Computed values

Task: estimate the r2SCAN result for Nd2O3 (P-3m1).
Answer: volumetric mass density 7.23 g cm⁻³
When it is measured, the density is 7.28 g/cm³ (hexagonal, theoretical density).

Task: estimate the r2SCAN+U result for VCrO4 (C2).
Answer: volumetric mass density 4.16 g cm⁻³ and energy above the lowest-energy combination of other phases 39 meV atom⁻¹

Task: estimate the r2SCAN result for Eu2GeSe4 (P2_1).
Answer: volumetric mass density 5.87 g cm⁻³, energy above the lowest-energy combination of other phases 13 meV atom⁻¹ and atomisation energy per atom 4.08 eV per atom
As measured, Eu2GeSe4 (P21) has a density of 5.86 g/cm³ (α, monoclinic, powder, 296 K, calculated from X-ray cell).

Task: estimate the r2SCAN result for Fe2B7 (C2/m).
Answer: volumetric mass density 4.75 g cm⁻³, energy above the lowest-energy combination of other phases 21 meV atom⁻¹, atomisation energy per atom 5.95 eV per atom and total density of states (TDOS) at EF 0.15 per eV per atom

Q: What does PBE give for ScYLa2O6 (P2_1/c)?
A: The volumetric mass density is 5.81 g cm⁻³, the energy above the lowest-energy combination of other phases is 30 meV atom⁻¹ and the atomisation energy per atom is 7.03 eV per atom.

Task: estimate the PBE result for La5Pb3N (I4/mcm).
Answer: volumetric mass density 7.63 g cm⁻³, energy above the lowest-energy combination of other phases -50 meV atom⁻¹, atomisation energy per atom 4.75 eV per atom and total density of states (TDOS) at EF 0.30 per eV per atom

Task: estimate the r2SCAN+U result for FeNa2F4 (Pbam).
Answer: volumetric mass density 3.43 g cm⁻³ and energy above the lowest-energy combination of other phases -11 meV atom⁻¹

Task: estimate the r2SCAN result for ZrPbCsF7 (Cmcm).
Answer: volumetric mass density 4.92 g cm⁻³, energy above the lowest-energy combination of other phases 14 meV atom⁻¹ and atomisation energy per atom 4.98 eV per atom